Hf2Ta4SiGe3 in Amm2 / r2SCAN / crystallographic density Dx 13.07 g/cm3 / mean NN distance 2.616 Å / lattice parameter a 3.520 Å / lattice parameter b 9.797 Å / length of lattice vector c 9.779 Å / mean nearest-neighbour (NN) distance of silicon for a coordination number of 9 2.652 Å
orthorhombic MoCu₄Ni₃ in Pmm2, No. 25 / r2SCAN / crystallographic density Dx 9.347 g/cm3 / mean NN distance 2.454 Å / lattice parameter a 2.505 Å / lattice parameter b 8.264 Å / length of lattice vector c 4.516 Å / mean nearest-neighbour (NN) distance of copper for a coordination number of 12 2.553 Å